| Compound | Space group | Case | Theory | Remark | ¹⁴N isotropic hyperfine coupling constant [MHz] | ¹⁴N anisotropic hyperfine constant b (A∥ = a + 2b) [MHz] | e²Qq/h (¹⁴N) [MHz] | Local spin population from Voronoi analysis [electrons] |
|---|---|---|---|---|---|---|---|---|
| beta-Si₃N₄ | P6₃/m | oxygen-for-nitrogen substitution adjacent to a phosphorus-for-silicon substitution, charge -1, spin 1/2, on the N site with 3 Si at a mean 1.73 Å, about C1 symmetry, nucleus: N with 2 Si at 1.73 to 1.74 Å and 1 P at 1.76 Å, 1.76 Å from the atom with the most spin | PBEsol on HSE06 geometries | this charge is never the stable one | -0.49 | 2.36 | -2.63 | 0.056 |